DFT results

| formula | system | functional | remark | result |
|---|---|---|---|---|
| pristine RuAl(110) | ordered monolayer of the phosphonic acid C10H6F17O3P (R-PO(OH)2 → RPO3H* + ½ H2, R = 1H,1H,2H,2H-perfluorodecyl), molecular coverage 2.66 nm⁻², 1 per periodic cell | r2SCAN+rVV10 on rev-vdW-DF2 geometries | not checked against measurements; r2SCAN+rVV10's magnetism here may be an artefact | reaction energy per molecule (from the uncoated surface and the gas, negative if favourable) -2.55 eV; work function of the uncoated surface 4.81 eV |
| pristine NiAl(110) | ordered monolayer of the thiol C7H8S (R-SH → RS* + ½ H2, R = benzyl), molecular coverage 4.33 nm⁻², 2 per periodic cell | optB88-vdW on rev-vdW-DF2 geometries | not checked against measurements | reaction energy per molecule (from the uncoated surface and the gas, negative if favourable) -1.69 eV |
| bare Ir(111) | ordered monolayer of the phosphonic acid C12H27O3P (R-PO(OH)2 → RPO3* + H2, R = dodecyl), 5.24 molecules per nm², 1 per cell | BEEF-vdW on rev-vdW-DF2 geometries | not checked against measurements; a thicker slab probably binds a little more strongly | reaction energy per molecule (from the uncoated surface and the gas, negative if favourable) -0.85 eV |
| bare Rh(111) | ordered monolayer of the thiol C11H25NS (R-SH → RS* + ½ H2, R = 11-aminoundecyl), 5.36 molecules per nm², 1 per cell | r2SCAN+rVV10 on rev-vdW-DF2 geometries | not checked against measurements | reaction energy per molecule (from the uncoated surface and the gas, negative if favourable) -2.93 eV; work function of the uncoated surface 5.25 eV |